Ti5Al3 [I4/mcm]
functional: PET-OMat-S (machine-learned potential)
incompressibility: 108 GPa

Mg2LaSbO6 [R3]
functional: DD-PBE0
calculated smallest valence-to-conduction band gap at the same k-point: 5.777 eV